First-principles data

| Crystal | Space group | System | Theory | Remark | Substitution energy E_sub [eV] |
|---|---|---|---|---|---|
| AlB2 | P6/mmm | aluminum-site cadmium (Cd_Al), on 1 of 8 sublattice sites | PBEsol | - | 2.43 |
| InGaNAs | P3m1 | Si substituting for In, 1 in 9 | r2SCAN+rVV10 | doubtful: it includes the strain energy of another functional's geometry | -1.13 |
| AcH2 | Fm-3m | hydrogen-site nitrogen (N_H), on 1 of 32 sublattice sites | PET-MAD-S 1.6 (machine-learned potential) | - | -1.45 |
| ordered Ta0.5Nb0.5C | P-6m2 | carbon-site oxygen (O_C) (next to 6 Ta), on 1 of 16 sublattice sites | PBEsol | doubtful: it includes the strain energy of another functional's geometry | -2.71 |
| α-Si3N4 | - | silicon-site gallium (Ga_Si) (site 2 of 2), on 1 of 12 sublattice sites | PBEsol | doubtful: it includes the strain energy of another functional's geometry | 3.56 |
| Ge3Bi2Te6 | Cm | germanium-site aluminum (Al_Ge) (site 2 of 3), on 1 of 9 sublattice sites | rVV10 | - | -0.16 |
| ordered Ge0.4Si0.6 | C2/m | silicon-site phosphorus (P_Si) (site 2 of 3), on 1 of 18 sublattice sites | PBE+rVV10L | doubtful: it includes the strain energy of another functional's geometry | 0.35 |
| zinc-blende BP | - | phosphorus-site selenium (Se_P), on 1 of 27 sublattice sites | LDA | doubtful: it includes the strain energy of another functional's geometry | 2.31 |